Calculated properties

Compound; Space group; System; Functional; Remark; Ballistic conductance [G₀]; Ballistic conductance per cross-sectional area [×10¹⁵ S/m²]; Ratio to the bulk's ballistic conductance per area; Ratio to the bulk's conductivity (at the same constant relaxation time)
AuAl2; Fm-3m; free-standing 0.47 nm diameter [110] nanowire, 4 atoms per repeat, as Al3Au, 300 K, current along the wire; PBEsol + non-self-consistent spin-orbit coupling on rescaled r²SCAN geometries; "not checked against measurements; partly reconstructed from the ideal cut"; 2.96; 1.35; 2.03; 1.93